DFT results

According to MACE-MPA-0 (machine-learned potential), monoclinic NbTaY2O8 in C2 (-0.75% (100) biaxial strain) has a volume of 12.6 Å³/atom. According to DFT-LDA, orthorhombic CdSnSbBi in Pmm2 (-2% (100) biaxial strain) (remark: doubtful: it relaxed to a cell whose proportions differ from the given one's by over 8%) has a volume of 26.7 Å³/atom.